Simulation summary

Compound & Space group & Case & Theory & Remark & Surface energy σ [J/m2] \\
\hline
tetragonal Sr$_{2}$Pd$_{4}$As$_{3}$ (100) surface & I$\bar{4}$m2 & 6.4 Å thick & HSE06 & doubtful: it includes the strain energy of another functional's geometry & 1.03 \\
tetragonal MgCd$_{4}$O$_{5}$ (001) surface & I4/m & 4.6 Å thick & PBEsol & - & 0.71 \\
orthorhombic Nb$_{11}$Mo (010) surface & Cmmm & 20.8 Å thick & HSE03 & doubtful: it includes the strain energy of another functional's geometry & 2.28 \\
orthorhombic BaAsF (001) surface & Cmcm & 4.3 Å thick & SevenNet-l3i5 (machine-learned potential) & - & 0.30 \\
V5S4 & I4/m & (101) surface, 5.9 Å film & HISS & doubtful: it includes the strain energy of another functional's geometry & 1.59 \\
tetragonal Fe$_{4}$CoPdNi$_{2}$ (100) surface & I4mm & 3.6 Å thick & PET-OMat-S (machine-learned potential) & - & 2.21 \\
wolframite-type scandium niobate (110) surface & P2/c & 11.0 Å thick & GAM & doubtful: it includes the strain energy of another functional's geometry & 1.27 \\
tetragonal CaRhN (110) surface & P4/mmm & 5.0 Å thick & BLYP & doubtful: it includes the strain energy of another functional's geometry & 0.57 \\
rhombohedral Sn$_{2}$AsTe (11$\bar{2}$0) surface & R$\bar{3}$m & 8.4 Å thick & MACE-MPA-0 (machine-learned potential) & - & 0.23 \\
trigonal BaSc$_{2}$S$_{3}$ (11$\bar{2}$0) surface & P$\bar{3}$m1 & 5.7 Å thick & vdW-DF3-opt2 & doubtful: it includes the strain energy of another functional's geometry & 0.96 \\
tetragonal YbCuAs$_{2}$ (100) surface & P4/nmm & 9.7 Å thick & OFR2 & doubtful: it includes the strain energy of another functional's geometry & 1.32 \\
rhombohedral CsRb$_{4}$I$_{5}$ (11$\bar{2}$0) surface & R$\bar{3}$m & 7.8 Å thick & PBEsol & - & 0.17 \\
monoclinic TlZnCl$_{3}$ (001) surface & C2/m & 19.4 Å thick & PET-MAD-S 1.6 (machine-learned potential) & - & 0.08 \\
tetragonal Cs$_{2}$SnCl$_{3}$Br (100) surface & I4mm & 11.0 Å thick & r2SCAN & - & 0.10 \\
KClF2 & R-3m & (11-20) surface, 10.8 Å film & SCAN+rVV10 & doubtful: it includes the strain energy of another functional's geometry & 0.22 \\
tetragonal SrMg$_{2}$Y (110) surface & P4/mmm & 11.1 Å thick & HSE06 & doubtful: it includes the strain energy of another functional's geometry & 0.69 \\
Y4ScCu5 & P4/mmm & (110) surface, 7.2 Å film & MACE-MPA-0 (machine-learned potential) & - & 0.99 \\
orthorhombic Ba$_{2}$MgP$_{2}$ (100) surface & Cmc2$_{1}$ & 6.6 Å thick & r²SCAN+SOC & doubtful: it includes the strain energy of another functional's geometry & 0.92 \\
rhombohedral Mg$_{2}$Cd$_{2}$Se$_{3}$Te (11$\bar{2}$0) surface & R3m & 8.7 Å thick & HSE06 & - & 0.33 \\
Ti4CuBi2 & I4/mcm & (100) surface, 10.5 Å film & PBEsol & - & 1.49 \\
PtBiS & P213 & (001) surface, 6.3 Å film & HSE06 & doubtful: it includes the strain energy of another functional's geometry & 0.37 \\
hexagonal ScAgSn (11$\bar{2}$0) surface & P$\bar{6}$m2 & 9.3 Å thick & PBEsol & - & 1.21 \\
monoclinic SrAgO$_{2}$ (110) surface & C2/m & 20.0 Å thick & LDA & doubtful: it includes the strain energy of another functional's geometry & 1.47 \\
tetragonal Fr$_{2}$AgAuCl$_{6}$ (100) surface & I4/mmm & 3.6 Å thick & PET-MAD-S 1.6 (machine-learned potential) & - & 0.23 \\